{"formula": "Ca4FeAl5Si6O24(OH)2", "sg": "Pm, monoclinic", "xc": "r2SCAN+U, with HSE06's ε∞", "highest vibration at Γ, with the longitudinal shift [cm⁻¹]": 3515, "static birefringence": 1.45}
{"formula": "Gd2CuTiO6", "sg": "P21/m", "xc": "r2SCAN+U, with HSE06's ε∞", "highest vibration at Γ, with the longitudinal shift [cm⁻¹]": 735, "largest principal refractive index": 2.24}
{"formula": "CuTiO3", "sg": "C2/m", "xc": "r2SCAN+U, with HSE06's ε∞", "highest vibration at Γ, with the longitudinal shift [cm⁻¹]": 865, "static birefringence": 2.55}
{"formula": "TiNbVO6", "sg": "Pc, monoclinic", "xc": "r2SCAN, with HSE06's ε∞", "highest vibration at Γ, with the longitudinal shift [cm⁻¹]": 850, "largest principal refractive index": 2.49}
{"formula": "Gd3Y13O24", "sg": "P1, triclinic", "xc": "r2SCAN, with HSE06's ε∞", "highest vibration at Γ, with the longitudinal shift [cm⁻¹]": 623}
{"formula": "FeB2O4", "sg": "I-4, tetragonal", "xc": "r2SCAN+U, with HSE06's ε∞", "highest vibration at Γ, with the longitudinal shift [cm⁻¹]": 1185, "width of negative permittivity between 770 and 1250 cm⁻¹ [cm⁻¹]": 193}
{"formula": "Cu2BeO3", "sg": "Pmmn, orthorhombic", "xc": "r2SCAN+U+rVV10, with HSE06's ε∞", "highest vibration at Γ, with the longitudinal shift [cm⁻¹]": 982, "total width of the hyperbolic ranges [cm⁻¹]": 519}
{"formula": "YTiRuO6", "sg": "C2/m", "xc": "r2SCAN, with HSE06's ε∞", "highest vibration at Γ, with the longitudinal shift [cm⁻¹]": 763, "static birefringence": 2.41}
{"formula": "FeTaO4", "sg": "I41md, tetragonal", "xc": "r2SCAN+U, with HSE06's ε∞", "highest vibration at Γ, with the longitudinal shift [cm⁻¹]": 852}
{"formula": "Ga4NbO8", "sg": "C2/m, monoclinic", "xc": "r2SCAN, with PBEsol+U's ε∞", "highest vibration at Γ, with the longitudinal shift [cm⁻¹]": 804, "largest principal refractive index": 2.22}
{"formula": "LiFeF4", "sg": "P21/c, monoclinic", "xc": "r2SCAN+U, with HSE06's ε∞", "highest vibration at Γ, with the longitudinal shift [cm⁻¹]": 661, "static birefringence": 0.51}
{"formula": "Be4Al7CrO16", "sg": "Pm", "xc": "r2SCAN+U, with HSE06's ε∞", "highest vibration at Γ, with the longitudinal shift [cm⁻¹]": 1086, "width of negative permittivity between 770 and 1250 cm⁻¹ [cm⁻¹]": 29}